Simulation summary

With PBEsol on HSE06 geometries, we obtain for H in an interstitial position neighboring an O self-interstitial in bixbyite indium sesquioxide (charge 0, spin 1/2, about C1 symmetry, nucleus: In with 6 O at 2.13 to 2.26 Å, 2.5 Å from the atom with the most spin) (remark: this charge is never the stable one; the isotropic part lacks core polarization) an indium-115 isotropic HFC constant of -72.0 MHz and an anisotropic ¹¹⁵In hyperfine interaction constant b (A∥ = a + 2b) of -1.47 MHz.